Simulation summary

Calculations on Sn(Ti) (site 4 of 4) in NbTi4HfN6 in Pm (1-in-8 replacement) with PET-MAD-S 1.6 (machine-learned potential) yield a ΔE_sub of 5.91 eV. Calculations on Zn(Ag) (next to 11 Ag and 1 As) in Ag8As in I4/mmm (1-in-24 replacement) with PET-OMat-S (machine-learned potential) yield a ΔE_sub of -0.13 eV. Calculations on AsSBr in P21/m with HSE06+D3 yield a computed E_g of 1.92 eV. As measured, AsSBr (phase not stated) has a band gap of 2.5 eV (temperature dependence of conductivity). Calculations on the (100) face of Ga2Zr2La in I4/mmm (d_slab = 6.4 Å) with r2SCAN yield a surface formation energy of 1.51 J/m². With PET-MAD-S 1.6 (machine-learned potential), we obtain for the (110) face of PdNb in P4/mmm (d_slab = 5.9 Å) a surface formation energy of 2.55 J/m². Calculations on MoZrTi2Te8 in P2/m with LDA (remark: not the ground state) yield a net spin moment of 0.00 Bohr magnetons per atom. Calculations on Sn2Cd2SeS2Te in P4mm with PBEsol yield a volume of 24.4 Å3/atom. With r2SCAN+SOC, we obtain for InZnHf2 in P4/mmm a DOS within ~0.2 eV of E_F of 0.782 states/eV per atom. Calculations on Al substituting for Zn in YZnGa in P63mc (1 in 8) with r2SCAN yield a DOS within ~0.4 eV of E_F of 0.294 states/eV per atom. With r2SCAN, we obtain for neutral V(Pd) (next to 12 Pd) in Pd5Si in Cmcm (36-atom supercell) a mean outward displacement of first-shell atoms from the defect site of -0.030 Å and a max. displacement of host atoms of 0.144 Å. Calculations on a (001)-oriented film of Au2Sr3Ge2 (thickness ≈ 14 Å, indices referred to the ordered cell, Na substituted for the outermost Sr) with PBEsol yield a work function of 2.81 eV. With LDA, we obtain for Cl(O) (6-fold site) in Bi4Ca10O3 in I4/mmm (1-in-6 replacement) (remark: doubtful) a DOS within ~0.4 eV of E_F of 0.501 states/eV per atom. Calculations on Sc substituting for Cd in chalcopyrite CdGeP2 in I-42d (1 in 8) with r2SCAN yield a unit-cell edge length a of 5.782 Å, a lattice constant c of 10.82 Å, a mean distance between the dopant and its 4 nearest neighbours of 2.558 Å and an atomic volume change ΔΩ/Ω_0 of 0.661 %. With TASK, we obtain for Cd(Zn) (site 2 of 2) in Zn2HgBeTe4 in I-4 (1-in-10 replacement) a computed maximum gap around the Fermi energy of 1.893 eV and a computed gap between the highest occupied and lowest unoccupied levels of 1.893 eV. Calculations on the (100) face of RuWV4 in Cmmm (d_slab = 10.5 Å) with PBEsol yield a computed E_g of 0.00 eV. With PBEsol, we obtain for PtYLiGe in F-43m a volume of 16.8 Å3/atom.